DFT results

Compound	Space group	Method	Result
cubic AlFeCrTi	F-43m	r²SCAN	band gap pressure coefficient -13.5 meV/GPa; computed volume deformation potential of the band gap aV 1.93 eV; computed direct-gap volume deformation potential aV 2.00 eV; d ln M/d ln V 1.19; modulus of hydrostatic compression 143 GPa
Mg30CdZnO32	P4/mmm	r²SCAN	band gap pressure coefficient 46.6 meV/GPa; computed volume deformation potential of the band gap aV -7.76 eV; modulus of hydrostatic compression 166 GPa
monoclinic MnLi2P2O7	P21/c	r2SCAN+U	band gap pressure coefficient 9.2 meV/GPa; computed volume deformation potential of the band gap aV -0.70 eV; computed direct-gap volume deformation potential aV -0.33 eV; d ln M/d ln V 0.00; modulus of hydrostatic compression 76.4 GPa
orthorhombic Sn2SrTe3	Immm	r2SCAN+rVV10	band gap pressure coefficient -57.9 meV/GPa; computed volume deformation potential of the band gap aV 2.46 eV; computed direct-gap volume deformation potential aV 2.55 eV; modulus of hydrostatic compression 42.4 GPa
layered RhLiO2	-	r²SCAN	band gap pressure coefficient 13.3 meV/GPa; computed volume deformation potential of the band gap aV -1.71 eV; computed direct-gap volume deformation potential aV -1.39 eV; modulus of hydrostatic compression 129 GPa
monoclinic K2VO6P	P21/c	r²SCAN	band gap pressure coefficient 10.4 meV/GPa; computed volume deformation potential of the band gap aV -0.24 eV; computed direct-gap volume deformation potential aV -0.28 eV; modulus of hydrostatic compression 23.0 GPa
orthorhombic KRbSbF5	Cmcm	r2SCAN+rVV10	band gap pressure coefficient -1.0 meV/GPa; computed volume deformation potential of the band gap aV 0.03 eV; computed direct-gap volume deformation potential aV -0.10 eV; modulus of hydrostatic compression 27.3 GPa
triclinic C10H8F2O2	P-1	r2SCAN+rVV10	band gap pressure coefficient -49.4 meV/GPa; computed volume deformation potential of the band gap aV 0.72 eV; computed direct-gap volume deformation potential aV 0.63 eV; modulus of hydrostatic compression 14.6 GPa
cubic Cr4NiZnS8	F-43m	r²SCAN	band gap pressure coefficient -21.6 meV/GPa; computed volume deformation potential of the band gap aV 2.00 eV; computed direct-gap volume deformation potential aV 2.43 eV; d ln M/d ln V 0.49; modulus of hydrostatic compression 92.3 GPa
tetragonal PdFr2Br5	P4/mmm	r2SCAN+rVV10	band gap pressure coefficient -50.0 meV/GPa; computed volume deformation potential of the band gap aV 0.67 eV; computed direct-gap volume deformation potential aV 0.19 eV; modulus of hydrostatic compression 13.4 GPa
triclinic (NH4)2Mg3(HPO4)4·8H2O	P-1	r2SCAN+rVV10	band gap pressure coefficient 121 meV/GPa; computed volume deformation potential of the band gap aV -6.11 eV; computed direct-gap volume deformation potential aV -6.22 eV; modulus of hydrostatic compression 50.6 GPa
Rb8Ga5H15	Fd-3	r²SCAN	band gap pressure coefficient -69.3 meV/GPa; computed volume deformation potential of the band gap aV 0.90 eV; computed direct-gap volume deformation potential aV 1.06 eV; modulus of hydrostatic compression 13.0 GPa
tetragonal ScCuCa2O3Se	P4/nmm	r²SCAN	band gap pressure coefficient 68.8 meV/GPa; computed volume deformation potential of the band gap aV -6.63 eV; computed direct-gap volume deformation potential aV -6.63 eV; modulus of hydrostatic compression 96.3 GPa
monoclinic NbTiO4	Cm	r2SCAN+U	band gap pressure coefficient -5.1 meV/GPa; computed volume deformation potential of the band gap aV 1.10 eV; computed direct-gap volume deformation potential aV 0.63 eV; d ln M/d ln V 0.27; modulus of hydrostatic compression 216 GPa
β-YF3	-	r²SCAN	band gap pressure coefficient 49.7 meV/GPa; computed volume deformation potential of the band gap aV -5.77 eV; computed direct-gap volume deformation potential aV -5.77 eV; modulus of hydrostatic compression 116 GPa
orthorhombic CrLiKO4	Pna21	r²SCAN	band gap pressure coefficient -14.6 meV/GPa; computed volume deformation potential of the band gap aV 0.45 eV; computed direct-gap volume deformation potential aV 0.43 eV; modulus of hydrostatic compression 30.7 GPa
Rb2LiAlAs2	Ibam	r2SCAN+rVV10	band gap pressure coefficient 211 meV/GPa; computed volume deformation potential of the band gap aV -5.65 eV; computed direct-gap volume deformation potential aV -5.29 eV; modulus of hydrostatic compression 26.7 GPa
Ag7PS6	P213	r²SCAN	band gap pressure coefficient 9.2 meV/GPa; computed volume deformation potential of the band gap aV -0.45 eV; computed direct-gap volume deformation potential aV -0.43 eV; modulus of hydrostatic compression 49.1 GPa
rhombohedral CoSiB2O6	R-3	r2SCAN+U	band gap pressure coefficient -2.3 meV/GPa; computed volume deformation potential of the band gap aV 0.43 eV; computed direct-gap volume deformation potential aV 0.27 eV; d ln M/d ln V -0.01; modulus of hydrostatic compression 188 GPa
orthorhombic PtBa2F6	Cmce	r²SCAN	band gap pressure coefficient 17.9 meV/GPa; computed volume deformation potential of the band gap aV -1.09 eV; computed direct-gap volume deformation potential aV -1.09 eV; modulus of hydrostatic compression 61.0 GPa
rhombohedral ScNb3P6O24	R3	r²SCAN	band gap pressure coefficient 40.9 meV/GPa; computed volume deformation potential of the band gap aV -2.59 eV; computed direct-gap volume deformation potential aV -2.88 eV; modulus of hydrostatic compression 63.4 GPa
tetragonal MoGaInO6	P42nm	r²SCAN	band gap pressure coefficient 4.1 meV/GPa; computed volume deformation potential of the band gap aV -0.83 eV; computed direct-gap volume deformation potential aV -0.83 eV; modulus of hydrostatic compression 201 GPa
2H-WTe2	-	r2SCAN+rVV10	band gap pressure coefficient -59.7 meV/GPa; computed volume deformation potential of the band gap aV 2.04 eV; computed direct-gap volume deformation potential aV -0.87 eV; modulus of hydrostatic compression 34.2 GPa
tetragonal Bi3O2S3	I4/mmm	r2SCAN+rVV10	band gap pressure coefficient -64.5 meV/GPa; computed volume deformation potential of the band gap aV 4.61 eV; computed direct-gap volume deformation potential aV 4.59 eV; modulus of hydrostatic compression 71.5 GPa